Simulation summary

[PET-OMat-S (machine-learned potential)] Na4MnN2S (space group P4/mmm), neutral Na vacancy (10-fold site), 32-atom cell, from the pure elements: formation energy = 0.12 eV
[MACE-MPA-0 (machine-learned potential)] Heusler SnAg2Li, neutral antisite tin on the silver sublattice (Sn(Ag)), 32-atom cell, from the pure elements: formation energy = 0.76 eV
[PET-OMAD-S (machine-learned potential)] CdZnSSe (space group Cm), neutral Cd interstitial, 36-atom cell, from the pure elements: formation energy = 2.20 eV
[PBEsol] Al4NiTi (space group Amm2, no. 38), neutral carbon interstitial (C(i)), 36-atom cell, from the pure elements: formation energy = 0.50 eV
[MACE-MPA-0 (machine-learned potential)] L12 Ni3Fe (space group Pm-3m), neutral H interstitial, 32-atom cell, Fe-rich: formation energy = -0.02 eV
[revPBE] SnGe3 (space group P63mc), neutral Sn interstitial, 32-atom cell, Sn-rich (remark: doubtful: it includes the strain energy of another functional's geometry): formation energy = 2.95 eV
[SevenNet-0 (machine-learned potential)] GaIn2N3 (space group P3m1, no. 156), neutral nitrogen vacancy (V(N)) (site 2 of 6), 36-atom cell, from the pure elements: formation energy = 1.00 eV
[PET-OMat-S (machine-learned potential)] Al2ScN3 (space group P-3m1, no. 164), neutral nitrogen vacancy (V(N)) (next to 1 Al and 4 Sc), 36-atom cell, from the pure elements: formation energy = 3.56 eV
[PBE+D3] cubic perovskite potassium magnesium hydride, neutral magnesium vacancy (V(Mg)), 40-atom cell, from the pure elements: formation energy = 5.53 eV
[r²SCAN+rVV10] NbWTe4 (space group P-6m2), neutral Li interstitial, 24-atom cell, from the pure elements (remark: doubtful: it includes the strain energy of another functional's geometry): formation energy = -1.14 eV
[PBE] Nb2Li16N8O (space group R-3, no. 148), neutral lithium vacancy (V(Li)) (next to 6 Li and 4 N), 27-atom cell, from the pure elements: formation energy = 2.70 eV
[r2SCAN] GeSi2C2Sn (space group P3m1), neutral Si-on-Sn antisite, 24-atom cell, from the pure elements: formation energy = -0.96 eV